formula, case, method, remark, Arrhenius activation energy of molecular desorption (250 °C) [eV], log10 of the rate constant of molecular desorption in s⁻¹ (150 °C), log10 of the rate constant of molecular desorption in s⁻¹ (250 °C), log10 of the rate constant of molecular desorption in s⁻¹ (350 °C)
OH-terminated amorphous SiO2 (4.1 OH nm⁻²), "HfCl4 adsorbed on a full inhibitor layer of dichlorodimethylsilane (bound by SiMe2Cl2 + H* → SiC2H6Cl* + HCl; 2.8 per nm²), less one molecule per cell,, 1.45 nm² surface unit cell", transition-state theory on optB88-vdW//r2SCAN+rVV10, not checked against measurements; one patch of a glass that a learned potential made; the slab has a lower form; with estimated vibrations, 0.96, 6.2, 8.4, 9.9
pristine Ru(0001), "bis(ethylcyclopentadienyl)ruthenium adsorbed on a full inhibitor layer of 1,2-ethanedithiol (bound by ethanedithiol → C2H5S2* + ½ H2; 3.2 per nm²), less one molecule per cell,, 1.57 nm² surface unit cell", transition-state theory on rev-vdW-DF2//r2SCAN+rVV10, not checked against measurements; with estimated vibrations, 0.96, 6.8, 9.0, 10.5